Relaxed structures from a DFT study of Al on Cd's site in Mg3CdTe4 (P-43m)

They can include metastable forms and reference structures, such as a clean host or a free molecule. Learned potentials proposed many of the starting structures, and made any amorphous part.

A periodic cell (AlCd5Mg18Te24, charge +1), relaxed in r2SCAN+rVV10 with forces of up to 0.18 eV/Å left:
48
Lattice="6.4584 -6.4584 6.4584 6.4584 -6.4584 -6.4584 6.4584 12.9167 0" pbc="T T T"
Te 8.023 -4.901 -4.928
Te 11.382 4.931 -4.929
Te 11.283 -1.651 -4.835
Te 8.108 1.675 -4.842
Mg 6.432 -3.218 -3.255
Mg 9.692 0.014 -3.264
Mg 12.958 3.238 -3.254
Mg 9.703 -6.487 -3.247
Mg 9.691 6.504 -3.248
Te 11.262 -4.809 -1.673
Te 8.108 -1.651 -1.686
Te 11.282 1.672 -1.684
Te 8.133 4.827 -1.671
Te 8.115 -8.101 -1.641
Te 4.816 -4.794 -1.641
Te 14.541 -1.612 -1.63
Te 4.858 1.631 -1.626
Te 11.384 -11.358 -1.537
Te 1.55 -1.537 -1.538
Mg 9.694 -9.673 0.037
Cd 6.465 -6.448 -0.021
Cd 12.901 -6.411 -0.008
Mg 3.236 -3.224 0.037
Mg 9.7 -3.208 -0.018
Mg 16.153 -3.215 -0.044
Al 0.012 0.012 -0.004
Cd 6.498 -0.028 -0.009
Cd 12.894 0.04 -0.016
Mg 3.246 3.238 -0.048
Mg 9.693 3.229 -0.011
Cd 6.489 6.424 -0.007
Te 11.267 -8.054 1.645
Te 8.102 -4.817 1.611
Te 4.855 -1.659 1.65
Te 11.287 -1.615 1.622
Te 8.106 1.633 1.622
Te 14.535 1.672 1.646
Te 11.293 4.838 1.615
Te 8.123 8.072 1.645
Mg 9.684 -6.404 3.244
Mg 6.519 -3.232 3.244
Mg 12.92 -3.211 3.215
Mg 9.698 0.011 3.226
Mg 6.476 3.232 3.213
Mg 12.878 3.247 3.24
Mg 9.708 6.427 3.241
Te 8.092 -1.606 4.839
Te 11.305 1.626 4.84

A periodic cell (AlCd5Mg18Te24, charge -1), relaxed in r2SCAN+rVV10:
48
Lattice="6.4584 -6.4584 6.4584 6.4584 -6.4584 -6.4584 6.4584 12.9167 0" pbc="T T T"
Te 11.239 -1.679 -4.862
Te 11.422 4.961 -4.946
Te 8.005 -4.906 -4.79
Te 8.111 1.651 -4.813
Mg 12.81 3.284 -3.297
Mg 9.759 6.36 -3.296
Mg 9.656 -6.503 -3.225
Mg 6.416 -3.246 -3.222
Mg 12.884 -3.228 -3.226
Mg 9.691 -0.019 -3.238
Mg 6.48 3.233 -3.212
Te 11.253 -4.842 -1.641
Te 14.537 -1.678 -1.607
Te 8.082 -1.645 -1.641
Te 4.884 1.618 -1.617
Te 11.279 1.618 -1.632
Te 8.106 4.831 -1.624
Te 14.543 4.75 -1.631
Te 11.22 8.09 -1.627
Te 17.71 1.546 -1.542
Te 8.021 11.255 -1.545
Cd 12.903 6.439 -0.071
Cd 12.892 -6.428 0.042
Mg 9.673 -3.239 -0.006
Cd 6.467 -0.03 0.03
Cd 12.928 0 0.012
Mg 3.127 3.137 -0.042
Mg 9.681 3.214 0.002
Cd 6.451 6.452 0.015
Mg 9.661 9.678 0.048
Mg 16.226 -3.149 0.106
Mg 16.144 3.206 0.05
Te 8.062 -4.849 1.574
Te 11.28 4.82 1.629
Te 11.243 -8.057 1.675
Te 4.846 -1.673 1.674
Te 11.269 -1.644 1.65
Te 8.088 1.634 1.654
Te 14.537 1.613 1.686
Te 8.069 8.072 1.683
Mg 9.602 -6.43 3.314
Mg 6.468 -3.316 3.309
Mg 9.685 0.009 3.257
Mg 12.896 3.227 3.256
Mg 9.673 6.426 3.257
Te 8.051 -1.576 4.841
Te 11.261 1.64 4.859
Al 7.524 -5.393 5.388

A periodic cell (AlCd5Mg18Te24, net moment 1 μB), relaxed in r2SCAN+rVV10:
48
Lattice="6.4584 -6.4584 6.4584 6.4584 -6.4584 -6.4584 6.4584 12.9167 0" pbc="T T T"
Te 11.309 4.855 -4.85
Te 8.076 -4.831 -4.85
Te 11.297 -1.628 -4.829
Te 8.094 1.65 -4.832
Mg 9.695 0.011 -3.251
Mg 9.697 -6.457 -3.242
Mg 6.459 -3.213 -3.244
Mg 12.929 3.236 -3.246
Mg 9.693 6.479 -3.24
Te 11.28 -4.813 -1.653
Te 8.104 -1.631 -1.66
Te 11.289 1.652 -1.659
Te 8.115 4.828 -1.655
Te 8.1 -8.088 -1.647
Te 4.836 -4.811 -1.644
Te 14.561 -1.629 -1.644
Te 4.835 1.647 -1.635
Mg 9.692 -9.679 -0.005
Cd 6.472 -6.447 -0.008
Cd 12.915 -6.439 -0.011
Mg 3.239 -3.219 -0.007
Mg 9.693 -3.216 -0.015
Mg 16.151 -3.221 -0.008
Al 0.01 0.008 0.002
Cd 6.48 0 -0.008
Cd 12.916 0.016 -0.016
Mg 3.242 3.241 -0.005
Mg 9.703 3.239 -0.012
Cd 6.483 6.45 -0.011
Te 11.279 -8.08 1.624
Te 8.107 -4.814 1.628
Te 4.838 -1.636 1.633
Te 11.285 -1.627 1.625
Te 8.109 1.651 1.628
Te 14.551 1.653 1.63
Te 11.291 4.838 1.627
Te 8.111 8.1 1.625
Mg 9.7 -6.443 3.228
Mg 6.479 -3.219 3.229
Mg 12.92 -3.216 3.219
Mg 9.697 0.011 3.222
Mg 6.469 3.235 3.22
Mg 12.915 3.238 3.228
Mg 9.699 6.466 3.228
Te 8.075 -8.061 4.834
Te 4.865 -4.835 4.841
Te 8.105 -1.622 4.824
Te 11.292 1.639 4.826

A periodic cell (AlCd5Mg18Te24, net moment 1 μB), relaxed in r2SCAN+rVV10:
48
Lattice="6.4584 -6.4584 6.4584 6.4584 -6.4584 -6.4584 6.4584 12.9167 0" pbc="T T T"
Al 6.435 -6.4 -6.41
Te 11.351 4.791 -4.859
Te 8.124 -4.832 -4.804
Te 8.119 1.608 -4.818
Mg 9.742 6.418 -3.25
Mg 9.727 -6.481 -3.221
Mg 6.481 -3.226 -3.214
Mg 9.728 -0.015 -3.228
Mg 6.483 3.21 -3.231
Mg 12.97 3.185 -3.236
Te 8.147 4.794 -1.654
Te 8.103 -8.098 -1.635
Te 4.835 -4.831 -1.642
Te 11.31 -4.842 -1.626
Te 14.583 -1.652 -1.627
Te 1.582 -1.569 -1.56
Te 8.119 -1.639 -1.632
Te 4.839 1.633 -1.63
Te 11.326 1.618 -1.632
Mg 9.694 -9.692 -0.002
Cd 6.467 -6.458 0
Cd 12.925 -6.482 0.02
Mg 16.17 -3.276 -0.015
Mg 3.233 -3.221 -0.019
Mg 9.708 -3.247 -0.002
Cd 6.487 0.004 0
Cd 12.953 -0.012 0.019
Mg 3.256 3.232 0.011
Mg 9.732 3.21 0.002
Cd 6.506 6.431 -0.031
Te 8.11 -4.838 1.635
Te 11.304 -1.654 1.635
Te 4.848 -1.645 1.619
Te 8.123 1.634 1.639
Te 4.867 4.821 1.629
Te 11.325 4.802 1.64
Te 8.132 8.062 1.607
Te 11.277 -8.105 1.657
Te 14.59 1.623 1.657
Mg 6.476 -3.232 3.217
Mg 9.702 -0.024 3.221
Mg 6.48 3.219 3.236
Mg 9.712 6.431 3.216
Mg 9.684 -6.465 3.258
Mg 12.963 3.227 3.259
Te 4.837 -4.831 4.811
Te 8.104 -1.647 4.831
Te 11.314 1.601 4.808

A periodic cell (AlCd11Mg36Te48, charge +1), relaxed in r2SCAN+rVV10:
96
Lattice="6.4584 12.9167 6.4584 6.4584 6.4584 -12.9167 -6.4584 12.9167 -6.4584" pbc="T T T"
Al 0.003 19.376 -19.367
Mg 3.238 12.906 -16.132
Mg 0.036 16.149 -16.141
Te 4.817 14.564 -14.555
Te 4.806 21.001 -14.567
Te 1.63 17.746 -14.536
Te 4.825 27.46 -14.546
Mg 3.231 9.686 -12.874
Cd -0.001 12.921 -12.909
Cd 6.461 12.951 -12.912
Mg 3.233 16.148 -12.903
Mg -3.222 16.153 -12.915
Cd 0 19.377 -12.886
Mg 3.227 22.595 -12.914
Cd 6.46 25.812 -12.913
Te 4.833 11.292 -11.286
Te 1.634 14.552 -11.276
Te -1.639 17.738 -11.269
Te 4.824 17.749 -11.277
Te 1.638 21.012 -11.27
Te 8.114 21.005 -11.257
Te 4.825 24.187 -11.278
Te 8.094 27.456 -11.275
Mg 3.231 6.492 -9.684
Mg -0.007 9.694 -9.674
Mg 6.428 9.685 -9.688
Mg -3.231 12.949 -9.679
Mg 3.233 12.922 -9.681
Mg 0.007 16.153 -9.679
Mg 6.455 16.15 -9.688
Mg 9.69 19.343 -9.679
Mg 3.223 19.371 -9.676
Mg 6.458 22.598 -9.678
Mg 3.236 25.83 -9.69
Te 4.83 8.088 -8.084
Te 1.646 11.277 -8.096
Te 8.094 11.257 -8.114
Te -1.626 14.546 -8.085
Te 4.83 14.555 -8.092
Te 1.627 17.748 -8.074
Te 8.085 17.749 -8.081
Te 4.811 21.018 -8.086
Te 1.642 24.202 -8.094
Te 8.108 24.178 -8.076
Te 4.83 27.485 -8.111
Te 11.385 20.908 -7.982
Cd 0.004 6.46 -6.454
Cd 0.03 12.918 -6.456
Cd 6.475 12.922 -6.47
Mg -3.229 16.144 -6.489
Mg 3.232 16.148 -6.457
Mg 9.691 16.151 -6.489
Cd 6.432 19.38 -6.454
Mg -3.228 9.689 -6.414
Mg 3.236 9.693 -6.449
Cd -0.011 19.38 -6.44
Mg 3.218 22.605 -6.448
Te -4.922 14.448 -4.921
Te 11.387 17.844 -4.922
Te 1.639 8.091 -4.822
Te -1.62 11.287 -4.825
Te 4.843 11.289 -4.831
Te 1.645 14.554 -4.818
Te 8.124 14.569 -4.831
Te -1.656 17.716 -4.822
Te 4.818 17.742 -4.814
Te 1.623 21.027 -4.788
Te 8.08 21.009 -4.818
Te 4.801 24.206 -4.803
Mg 0.036 3.226 -3.219
Mg 3.235 6.465 -3.221
Mg 0.013 9.688 -3.221
Mg 6.458 9.689 -3.224
Mg -3.227 12.879 -3.225
Mg 3.239 12.912 -3.233
Mg 0 16.137 -3.23
Mg 6.464 16.146 -3.237
Mg 3.223 19.37 -3.219
Mg -0.034 22.61 -3.219
Te 8.11 17.747 -1.653
Te 1.629 4.833 -1.623
Te 4.824 8.098 -1.625
Te 1.64 11.291 -1.632
Te 4.827 14.559 -1.643
Te 1.635 17.726 -1.63
Te 4.801 21.024 -1.621
Te 1.534 24.302 -1.522
Mg 3.229 9.694 0.002
Cd 0.003 12.919 0.005
Cd 6.46 12.922 -0.021
Mg 3.236 16.139 0.005
Te 1.645 8.105 1.646
Te 4.833 11.293 1.634
Te 8.094 14.55 1.631
Te 4.837 17.719 1.655
Mg 3.226 6.453 3.227

A periodic cell (AlCd11Mg36Te48, charge -1), relaxed in r2SCAN+rVV10:
96
Lattice="6.4584 12.9167 6.4584 6.4584 6.4584 -12.9167 -6.4584 12.9167 -6.4584" pbc="T T T"
Te 1.555 20.938 -17.732
Mg 3.198 19.355 -16.158
Te 4.801 14.559 -14.556
Te 1.617 17.713 -14.558
Te 4.788 27.461 -14.545
Cd 6.44 12.95 -12.903
Mg 3.212 16.15 -12.924
Cd -0.006 19.368 -12.94
Cd 6.455 19.379 -12.914
Mg 3.222 22.597 -12.924
Cd 6.454 25.85 -12.915
Te 4.819 11.289 -11.278
Te 1.639 14.548 -11.287
Te 8.089 14.559 -11.259
Te -1.643 17.735 -11.282
Te 4.82 17.735 -11.276
Te 1.633 20.996 -11.287
Te 8.1 21.001 -11.268
Te 4.82 24.187 -11.28
Te 8.085 27.457 -11.249
Mg 6.366 29.136 -9.773
Mg 6.443 9.666 -9.693
Mg 3.221 12.916 -9.683
Mg 0.019 16.152 -9.694
Mg 6.461 16.152 -9.664
Mg 3.235 19.383 -9.677
Mg 9.693 19.358 -9.657
Mg 0.001 22.597 -9.695
Mg 6.461 22.601 -9.672
Mg 3.228 25.842 -9.685
Mg 9.684 25.808 -9.688
Mg -3.306 12.965 -9.611
Te 4.801 8.08 -8.101
Te 1.639 11.266 -8.098
Te 8.079 11.272 -8.099
Te -1.564 14.548 -8.095
Te 4.813 14.552 -8.086
Te 8.095 17.718 -8.067
Te 1.639 17.752 -8.086
Te 4.818 21.017 -8.069
Te 1.638 24.181 -8.104
Te 8.089 24.19 -8.067
Te 4.84 27.468 -8.108
Te 11.27 20.939 -8.011
Al -5.383 13.988 -7.536
Mg 3.234 9.673 -6.471
Cd 0.023 12.903 -6.457
Cd 6.479 12.932 -6.452
Mg -3.321 16.06 -6.523
Mg 3.223 16.147 -6.45
Mg 9.781 16.233 -6.361
Cd -0.025 19.357 -6.436
Cd 6.476 19.38 -6.444
Mg 3.226 22.617 -6.422
Mg 9.684 22.58 -6.437
Cd 6.429 25.829 -6.448
Te 11.438 17.889 -4.968
Te -1.686 17.702 -4.868
Te 1.633 8.097 -4.833
Te -1.626 11.278 -4.824
Te 4.827 11.281 -4.833
Te 1.636 14.551 -4.81
Te 8.106 14.564 -4.829
Te 4.817 17.742 -4.813
Te 1.613 21.005 -4.808
Te 8.088 21.006 -4.785
Te 4.79 24.234 -4.783
Mg 9.773 19.284 -3.317
Mg 0.04 3.151 -3.154
Mg 3.225 6.471 -3.234
Mg -0.004 9.674 -3.231
Mg 3.228 12.908 -3.231
Mg 6.473 16.146 -3.224
Mg -0.031 16.153 -3.249
Mg -3.225 19.356 -3.234
Mg 3.215 19.374 -3.213
Mg -0.016 22.605 -3.196
Mg 6.434 22.602 -3.229
Te 8.1 17.761 -1.652
Te 1.615 4.898 -1.63
Te 4.827 8.097 -1.636
Te 1.632 11.272 -1.633
Te -1.648 14.538 -1.648
Te 4.808 14.553 -1.646
Te 1.618 17.724 -1.63
Te 4.811 21.003 -1.616
Te 1.569 24.185 -1.562
Mg 3.224 9.677 0.008
Cd 6.451 12.908 -0.027
Mg 9.686 16.144 -0.036
Mg 3.24 16.153 0.02
Cd 6.453 19.346 0.005
Mg 3.205 22.596 0.019
Te 4.824 11.278 1.629
Te 8.088 14.548 1.567
Te 4.855 17.709 1.67

A periodic cell (AlCd11Mg36Te48, net moment 1 μB), relaxed in r2SCAN+rVV10:
96
Lattice="6.4584 12.9167 6.4584 6.4584 6.4584 -12.9167 -6.4584 12.9167 -6.4584" pbc="T T T"
Te 1.599 20.998 -17.767
Mg 3.222 19.376 -16.148
Te 4.818 14.557 -14.554
Te 4.819 21.009 -14.554
Te 4.821 27.475 -14.551
Te 1.63 17.742 -14.55
Mg 3.228 9.688 -12.914
Cd 6.457 12.925 -12.916
Mg 3.227 16.147 -12.912
Cd -0.003 19.376 -12.909
Cd 6.458 19.375 -12.915
Mg 3.227 22.603 -12.915
Al 6.458 32.272 -12.91
Te 4.823 11.283 -11.283
Te 1.633 14.553 -11.279
Te 8.097 14.555 -11.275
Te -1.639 17.741 -11.278
Te 4.822 17.742 -11.277
Te 1.634 21.012 -11.277
Te 8.096 21.01 -11.277
Te 4.824 24.197 -11.281
Te 8.095 27.473 -11.277
Mg 3.219 6.458 -9.677
Mg -0.006 9.69 -9.686
Mg 6.452 9.694 -9.681
Mg -3.225 12.917 -9.694
Mg 3.228 12.919 -9.687
Mg 9.687 12.915 -9.685
Mg -0.002 16.146 -9.686
Mg 6.458 16.148 -9.684
Mg 3.226 19.375 -9.682
Mg 6.458 22.604 -9.684
Mg 3.231 25.834 -9.687
Mg 6.452 29.061 -9.682
Te 4.82 8.093 -8.091
Te 1.635 11.281 -8.095
Te 8.093 11.279 -8.094
Te -1.64 14.551 -8.092
Te 4.82 14.555 -8.093
Te 1.631 17.739 -8.091
Te 8.094 17.744 -8.086
Te 4.819 21.012 -8.09
Te 1.637 24.2 -8.093
Te 8.098 24.194 -8.093
Te 4.821 27.468 -8.091
Mg 3.23 3.232 -6.461
Mg 3.226 9.688 -6.454
Cd 0.004 12.918 -6.46
Cd 6.46 12.919 -6.457
Mg -3.231 16.149 -6.458
Mg 3.229 16.149 -6.457
Cd -0.001 19.377 -6.455
Cd 6.454 19.378 -6.454
Mg 3.227 22.607 -6.452
Cd 6.456 25.829 -6.458
Mg 9.684 16.146 -6.45
Te 1.633 8.094 -4.82
Te -1.638 11.287 -4.826
Te 4.823 11.28 -4.824
Te 1.636 14.552 -4.822
Te 8.094 14.552 -4.819
Te -1.639 17.738 -4.822
Te 4.82 17.744 -4.82
Te 11.289 17.764 -4.828
Te 1.634 21.011 -4.819
Te 8.093 21.011 -4.82
Te 4.819 24.2 -4.821
Mg 0.001 3.23 -3.229
Mg -3.229 6.454 -3.227
Mg 3.226 6.46 -3.227
Mg -0.001 9.69 -3.23
Mg 6.456 9.69 -3.227
Mg 3.231 12.915 -3.229
Mg -0.002 16.145 -3.229
Mg 6.46 16.149 -3.23
Mg 3.226 19.377 -3.225
Mg 0.004 22.606 -3.229
Te 1.631 4.824 -1.632
Te 4.82 8.096 -1.635
Te 1.636 11.282 -1.634
Te 4.823 14.555 -1.638
Te 1.633 17.738 -1.633
Te 8.091 17.74 -1.635
Te 4.82 21.012 -1.636
Te 1.624 24.226 -1.624
Mg 3.23 9.689 0.002
Cd 6.461 12.92 -0.004
Mg 3.231 16.146 0.003
Cd 0 19.376 0.002
Cd 6.455 19.373 0
Mg 3.229 22.605 -0.004
Te 4.827 11.287 1.636
Te 8.095 14.554 1.635
Te 4.822 17.735 1.642
Mg 3.234 12.918 3.235
Te 4.857 14.531 4.858

A periodic cell (AlCd5Mg18Te24, charge +1), relaxed in HSE06:
48
Lattice="6.4584 -6.4584 6.4584 6.4584 -6.4584 -6.4584 6.4584 12.9167 0" pbc="T T T"
Te 7.994 -4.927 -4.938
Te 11.4 4.95 -4.937
Te 11.279 -1.65 -4.843
Te 8.113 1.673 -4.846
Mg 9.697 -6.486 -3.252
Mg 6.432 -3.222 -3.258
Mg 9.694 0.013 -3.262
Mg 12.96 3.242 -3.256
Mg 9.695 6.507 -3.252
Te 11.261 -4.816 -1.674
Te 8.103 -1.652 -1.685
Te 11.29 1.673 -1.684
Te 8.133 4.834 -1.675
Te 8.117 -8.099 -1.639
Te 4.817 -4.796 -1.639
Te 14.543 -1.61 -1.63
Te 4.854 1.629 -1.628
Te 11.398 -11.376 -1.52
Te 1.54 -1.518 -1.523
Mg 9.7 -9.675 0.035
Cd 6.467 -6.448 -0.019
Cd 12.904 -6.411 -0.009
Mg 3.233 -3.221 0.035
Mg 9.699 -3.211 -0.017
Mg 16.159 -3.207 -0.042
Al 0.01 0.011 -0.003
Cd 6.497 -0.027 -0.011
Cd 12.896 0.041 -0.015
Mg 3.237 3.229 -0.041
Mg 9.695 3.231 -0.014
Cd 6.489 6.426 -0.008
Te 11.269 -8.054 1.645
Te 8.098 -4.818 1.617
Te 4.855 -1.657 1.648
Te 11.285 -1.613 1.62
Te 8.107 1.633 1.621
Te 14.537 1.675 1.645
Te 11.296 4.839 1.619
Te 8.123 8.074 1.645
Mg 9.683 -6.406 3.243
Mg 6.512 -3.235 3.246
Mg 12.921 -3.211 3.212
Mg 9.698 0.011 3.228
Mg 6.472 3.231 3.212
Mg 12.883 3.253 3.245
Mg 9.712 6.43 3.243
Te 8.089 -1.61 4.84
Te 11.307 1.63 4.841

A periodic cell (AlCd5Mg18Te24, charge -1), relaxed in HSE06:
48
Lattice="6.4584 -6.4584 6.4584 6.4584 -6.4584 -6.4584 6.4584 12.9167 0" pbc="T T T"
Te 11.239 -1.679 -4.862
Te 11.422 4.961 -4.946
Te 8.005 -4.906 -4.79
Te 8.111 1.651 -4.813
Mg 12.81 3.284 -3.297
Mg 9.759 6.36 -3.296
Mg 9.656 -6.503 -3.225
Mg 6.416 -3.246 -3.222
Mg 12.884 -3.228 -3.226
Mg 9.691 -0.019 -3.238
Mg 6.48 3.233 -3.212
Te 11.253 -4.842 -1.641
Te 14.537 -1.678 -1.607
Te 8.082 -1.645 -1.641
Te 4.884 1.618 -1.617
Te 11.279 1.618 -1.632
Te 8.106 4.831 -1.624
Te 14.543 4.75 -1.631
Te 11.22 8.09 -1.627
Te 17.71 1.546 -1.542
Te 8.021 11.255 -1.545
Cd 12.903 6.439 -0.071
Cd 12.892 -6.428 0.042
Mg 9.673 -3.239 -0.006
Cd 6.467 -0.03 0.03
Cd 12.928 0 0.012
Mg 3.127 3.137 -0.042
Mg 9.681 3.214 0.002
Cd 6.451 6.452 0.015
Mg 9.661 9.678 0.048
Mg 16.226 -3.149 0.106
Mg 16.144 3.206 0.05
Te 8.062 -4.849 1.574
Te 11.28 4.82 1.629
Te 11.243 -8.057 1.675
Te 4.846 -1.673 1.674
Te 11.269 -1.644 1.65
Te 8.088 1.634 1.654
Te 14.537 1.613 1.686
Te 8.069 8.072 1.683
Mg 9.602 -6.43 3.314
Mg 6.468 -3.316 3.309
Mg 9.685 0.009 3.257
Mg 12.896 3.227 3.256
Mg 9.673 6.426 3.257
Te 8.051 -1.576 4.841
Te 11.261 1.64 4.859
Al 7.524 -5.393 5.388

A periodic cell (AlCd5Mg18Te24, net moment 1 μB), relaxed in HSE06:
48
Lattice="6.4584 -6.4584 6.4584 6.4584 -6.4584 -6.4584 6.4584 12.9167 0" pbc="T T T"
Te 8.076 -4.832 -4.853
Te 11.289 -1.614 -4.829
Te 8.095 1.642 -4.833
Te 11.31 4.85 -4.846
Mg 9.691 -6.453 -3.247
Mg 6.465 -3.218 -3.243
Mg 9.692 0.017 -3.234
Mg 12.924 3.237 -3.239
Mg 9.699 6.464 -3.232
Te 11.283 -4.816 -1.652
Te 8.102 -8.086 -1.643
Te 4.844 -4.822 -1.64
Te 8.096 -1.626 -1.646
Te 14.567 -1.626 -1.649
Te 4.827 1.65 -1.639
Te 11.299 1.644 -1.638
Te 8.105 4.834 -1.638
Mg 9.7 -9.683 -0.012
Cd 6.476 -6.454 -0.005
Cd 12.92 -6.443 -0.014
Mg 3.243 -3.218 -0.022
Mg 9.692 -3.221 -0.013
Mg 16.155 -3.219 -0.004
Cd 6.469 0.016 -0.011
Cd 12.93 -0.002 -0.009
Mg 3.234 3.247 0
Mg 9.703 3.239 -0.005
Cd 6.467 6.47 -0.012
Te 11.293 -8.08 1.618
Te 8.104 -4.816 1.627
Te 4.835 -1.625 1.619
Te 11.289 -1.629 1.625
Te 8.102 1.647 1.628
Te 14.563 1.637 1.624
Te 11.297 4.836 1.628
Te 8.102 8.108 1.615
Mg 9.701 -6.45 3.221
Mg 6.469 -3.215 3.215
Mg 12.926 -3.218 3.225
Mg 9.696 0.008 3.219
Mg 6.464 3.242 3.218
Mg 12.931 3.233 3.217
Mg 9.696 6.475 3.212
Te 8.082 -8.066 4.824
Te 4.857 -4.831 4.823
Te 8.099 -1.622 4.818
Te 11.291 1.645 4.816
Al 6.464 -6.451 6.444

A periodic cell (AlCd5Mg18Te24, charge +1), relaxed in DD-RSH-CAM with forces of up to 0.11 eV/Å left:
48
Lattice="6.4584 -6.4584 6.4584 6.4584 -6.4584 -6.4584 6.4584 12.9167 0" pbc="T T T"
Te 7.989 -4.932 -4.942
Te 11.404 4.954 -4.94
Te 11.274 -1.655 -4.84
Te 8.119 1.678 -4.844
Mg 9.695 -6.485 -3.255
Mg 6.432 -3.225 -3.259
Mg 9.694 0.013 -3.263
Mg 12.96 3.245 -3.258
Mg 9.697 6.507 -3.254
Te 11.257 -4.813 -1.679
Te 8.106 -1.657 -1.691
Te 11.286 1.678 -1.689
Te 8.138 4.831 -1.68
Te 8.123 -8.105 -1.644
Te 4.811 -4.791 -1.643
Te 14.547 -1.614 -1.634
Te 4.85 1.633 -1.631
Te 11.401 -11.38 -1.516
Te 1.537 -1.514 -1.519
Mg 9.702 -9.678 0.034
Cd 6.467 -6.448 -0.02
Cd 12.905 -6.411 -0.009
Mg 3.23 -3.219 0.035
Mg 9.698 -3.212 -0.017
Mg 16.162 -3.204 -0.041
Al 0.01 0.01 -0.004
Cd 6.497 -0.027 -0.011
Cd 12.896 0.041 -0.015
Mg 3.234 3.226 -0.04
Mg 9.695 3.232 -0.014
Cd 6.489 6.426 -0.008
Te 8.101 -4.815 1.622
Te 11.281 -1.618 1.623
Te 8.111 1.637 1.624
Te 11.292 4.836 1.623
Te 11.264 -8.058 1.65
Te 4.85 -1.662 1.653
Te 14.541 1.68 1.65
Te 8.128 8.078 1.651
Mg 9.681 -6.406 3.245
Mg 6.511 -3.237 3.248
Mg 12.922 -3.211 3.211
Mg 9.698 0.011 3.228
Mg 6.471 3.231 3.212
Mg 12.884 3.255 3.247
Mg 9.714 6.431 3.245
Te 8.093 -1.615 4.836
Te 11.303 1.635 4.838

A periodic cell (AlCd5Mg18Te24, charge -1), relaxed in DD-RSH-CAM:
48
Lattice="6.4584 -6.4584 6.4584 6.4584 -6.4584 -6.4584 6.4584 12.9167 0" pbc="T T T"
Te 11.232 -1.682 -4.857
Te 11.418 4.957 -4.939
Te 8.008 -4.901 -4.784
Te 8.117 1.654 -4.808
Mg 12.811 3.286 -3.296
Mg 9.759 6.361 -3.297
Mg 9.656 -6.504 -3.226
Mg 6.414 -3.247 -3.222
Mg 12.883 -3.228 -3.226
Mg 9.691 -0.019 -3.235
Mg 6.48 3.233 -3.212
Te 11.248 -4.839 -1.647
Te 8.085 -1.652 -1.646
Te 14.542 -1.681 -1.613
Te 4.879 1.621 -1.623
Te 11.276 1.624 -1.636
Te 14.549 4.748 -1.635
Te 8.112 4.828 -1.63
Te 11.215 8.092 -1.631
Te 17.705 1.548 -1.546
Te 8.026 11.253 -1.549
Cd 12.904 6.439 -0.07
Cd 12.892 -6.427 0.041
Mg 9.672 -3.24 -0.005
Cd 6.468 -0.03 0.029
Cd 12.928 -0.001 0.011
Mg 3.127 3.135 -0.042
Mg 9.682 3.215 0.003
Cd 6.452 6.451 0.014
Mg 9.661 9.678 0.048
Mg 16.226 -3.149 0.107
Mg 16.145 3.206 0.05
Te 8.065 -4.844 1.58
Te 11.277 4.815 1.635
Te 11.241 -8.061 1.678
Te 4.844 -1.677 1.677
Te 11.263 -1.647 1.655
Te 8.095 1.637 1.658
Te 14.54 1.618 1.689
Te 8.072 8.077 1.686
Mg 9.602 -6.431 3.313
Mg 6.466 -3.317 3.31
Mg 9.685 0.01 3.26
Mg 12.898 3.228 3.256
Mg 9.673 6.427 3.255
Te 8.054 -1.582 4.837
Te 11.258 1.647 4.854
Al 7.525 -5.393 5.389

A periodic cell (AlCd5Mg18Te24, net moment 1 μB), relaxed in DD-RSH-CAM:
48
Lattice="6.4584 -6.4584 6.4584 6.4584 -6.4584 -6.4584 6.4584 12.9167 0" pbc="T T T"
Te 8.076 -4.833 -4.853
Te 11.284 -1.619 -4.826
Te 8.099 1.647 -4.831
Te 11.311 4.851 -4.847
Mg 9.689 -6.453 -3.249
Mg 6.465 -3.22 -3.245
Mg 9.692 0.017 -3.234
Mg 12.925 3.239 -3.241
Mg 9.701 6.464 -3.234
Te 11.28 -4.812 -1.656
Te 8.1 -1.63 -1.651
Te 14.57 -1.63 -1.652
Te 8.108 -8.091 -1.646
Te 4.838 -4.817 -1.644
Te 11.295 1.648 -1.643
Te 4.824 1.654 -1.642
Te 8.108 4.83 -1.643
Mg 9.702 -9.685 -0.011
Cd 6.476 -6.454 -0.005
Cd 12.921 -6.443 -0.014
Mg 3.241 -3.216 -0.021
Mg 9.692 -3.222 -0.013
Mg 16.157 -3.217 -0.004
Cd 6.469 0.015 -0.011
Cd 12.93 -0.001 -0.009
Mg 3.232 3.244 0.001
Mg 9.703 3.239 -0.005
Cd 6.467 6.47 -0.011
Te 11.288 -8.083 1.623
Te 8.108 -4.812 1.631
Te 4.832 -1.629 1.624
Te 11.286 -1.633 1.628
Te 14.566 1.641 1.628
Te 8.105 1.65 1.631
Te 11.293 4.832 1.632
Te 8.107 8.111 1.62
Mg 9.7 -6.45 3.223
Mg 6.468 -3.217 3.218
Mg 12.926 -3.218 3.224
Mg 9.696 0.008 3.219
Mg 6.464 3.243 3.218
Mg 12.932 3.235 3.219
Mg 9.697 6.475 3.214
Te 8.083 -8.065 4.825
Te 4.856 -4.832 4.824
Te 8.103 -1.626 4.814
Te 11.287 1.649 4.812
Al 6.464 -6.451 6.444
